Task: estimate the r²SCAN+rVV10 result for a (001) slab of CsPbPS4 [Pnma].
Answer: surface energy 0.30 J/m2

Task: estimate the r2SCAN result for alpha-scandium oxyhydroxide.
Answer: density 3.27 g/cm³, energy above competing phases -7 meV/atom and cohesive energy 5.83 eV/atom
When ScO(OH) (orthorhombic, Cmcm) is measured, the density is 3020 kg/m³.

Task: estimate the r2SCAN result for a (101) slab of DyFe2B2 [Fddd].
Answer: surface energy 1.87 J/m2

Q: What does r2SCAN give for Sc2GeTe4 [C2/m] (temperature: 300, carriers: electrons, doping: 19)?
A: The mobility of electrons at 300 K by AMSET along the second-best axis is 62 cm²/(V s), the share of polar phonons in the pure crystal's scattering of electrons at 300 K is 98 %, the rate at which polar phonons scatter electrons in the pure crystal at 300 K is 63.9 per ps, the mobility with 10¹⁹ electrons per cm³ at 300 K by AMSET is 65 cm²/(V s), the conductivity with 10¹⁹ electrons per cm³ at 300 K by AMSET is 105 S/cm and the peak power factor with electrons at 300 K by AMSET along the best axis is 17.0 μW/(cm K²).